NaBiTeSe (space group R3m), temperature: 300 | Boltzmann equation in PET-MAD, on a structure that the potential relaxed and DFT didn't | direction-averaged lattice thermal conductivity at room temperature from the phonon BTE with a machine-learning interatomic potential 1.15 W m-1 K-1 | largest principal value of the lattice thermal conductivity tensor at room temperature (machine learning interatomic potential, phonon BTE) 1.37 W m-1 K-1 | MLIP-BTE phonon thermal conductivity at room temperature, minimised over all directions 0.73 W m-1 K-1 | ratio of maximum to minimum directional lattice thermal conductivity at room temperature from the Boltzmann transport equation with a machine learning interatomic potential 1.87 | κL,avg (300 K, isotopically pure, BTE, MLIP) 1.16 W m-1 K-1 | MLIP-BTE average phonon linewidth normalized by frequency at room temperature 5.81 %
BeGa2O4 (space group I-42d), temperature: 300 | Boltzmann equation in PET-MAD, on a structure that the potential relaxed and DFT didn't | direction-averaged lattice thermal conductivity at room temperature from the phonon BTE with a machine-learning interatomic potential 24.49 W m-1 K-1 | largest principal value of the lattice thermal conductivity tensor at room temperature (machine learning interatomic potential, phonon BTE) 26.80 W m-1 K-1 | MLIP-BTE phonon thermal conductivity at room temperature, minimised over all directions 23.34 W m-1 K-1 | ratio of maximum to minimum directional lattice thermal conductivity at room temperature from the Boltzmann transport equation with a machine learning interatomic potential 1.15 | κL,avg (300 K, isotopically pure, BTE, MLIP) 24.98 W m-1 K-1 | MLIP-BTE average phonon linewidth normalized by frequency at room temperature 0.61 %